| compound | case | theory | remark | work function [eV] |
|---|---|---|---|---|
| BiTaSe4 | atomically thin sheet, uniaxial ΔL/L_0 = -1% along the in-plane direction orthogonal to a shortest lattice vector | PBEsol | - | 5.6 |
| Sn4Se3S3Te2 | atomically thin sheet | LDA | doubtful | 5.6 |
| CuO (cupric oxide) | atomically thin sheet | r2SCAN | - | 5.0 |
| TaWS3Se | atomically thin sheet, uniaxial ΔL/L_0 = +2% along the in-plane direction orthogonal to a shortest lattice vector | PBEsol | doubtful | 5.7 |
| Fe2STe | atomically thin sheet, uniaxial ΔL/L_0 = +1.2% along the in-plane direction orthogonal to a shortest lattice vector | BLYP | doubtful | 4.1 |
| WReS3Se | atomically thin sheet | LDA | doubtful | 4.7 |
| VCrCl6 | atomically thin sheet, in-plane ε_xx = ε_yy = +3% | r2SCAN | - | 6.4 |
| ZrSe2 (zirconium diselenide) | atomically thin sheet, constrained to the VSe2 lattice | PBE | - | 5.1 |
| C (carbon) | atomically thin sheet | TPSS | - | 4.1 |
| TaSe2 (tantalum diselenide) | atomically thin sheet | r2SCAN | - | 4.7 |
| NbSnSe2Te2 | sheet | LDA | doubtful | 5.2 |
| Nb2CO2 | sheet, -2% biaxial strain in its plane | r2SCAN | - | 5.8 |
| CuPbO2 | sheet | PBEsol | doubtful | 4.0 |
| HfPtSe3Te | atomically thin sheet, in-plane ε_xx = ε_yy = -0.8% | LDA | doubtful | 4.6 |
| CuNi2I6 | atomically thin sheet | PBE+rVV10L | - | 5.4 |
| WMoS4 | sheet, +1.5% uniaxial strain in its plane, at right angles to a shortest lattice vector | PBE+SOC | - | 5.7 |
| Hf2VSe6 | atomically thin sheet, in-plane ε_xx = ε_yy = -2.4% | PBEsol | - | 5.3 |
| MoReS4 | atomically thin sheet, in-plane ε_xx = ε_yy = -0.75% | PBEsol | - | 4.5 |
| NbSSe | atomically thin sheet | r2SCAN | doubtful | 6.0 |
| TiReS2Se2 | atomically thin sheet | r2SCAN | doubtful | 5.9 |
| Fe2PbGeI2 | atomically thin sheet, constrained to the Al2PbGeI2 lattice | PBEsol | doubtful | 4.2 |
| WVSe2Te2 | atomically thin sheet | PBE | doubtful | 4.6 |
| PdNb2S6 | sheet, +1.2% biaxial strain in its plane | PBEsol | - | 5.8 |
| CrAsSe4 | atomically thin sheet, in-plane ε_xx = ε_yy = +1.5% | PBEsol | - | 5.6 |
| TaS2 (tantalum disulfide) | atomically thin sheet, in-plane ε_xx = ε_yy = +0.8% | PBEsol | - | 6.0 |
| HfSnSe2Te2 | atomically thin sheet | HSE06 | doubtful: this k-mesh is coarse for a metal | 5.6 |
| WReS4 | sheet, +2% uniaxial strain along a shortest lattice vector, other dimensions held | LDA | - | 4.5 |
| TiPTe3 | sheet | PBEsol | - | 4.2 |
| NbWZrS6 | sheet | PBE | - | 6.0 |
| SrHfSe6 | atomically thin sheet | PBEsol | doubtful | 5.6 |
| GeSc2Se2Te2 | sheet, -0.5% biaxial strain in its plane | r2SCAN | doubtful | 5.2 |
| TiSSe | atomically thin sheet | PBE | doubtful | 5.5 |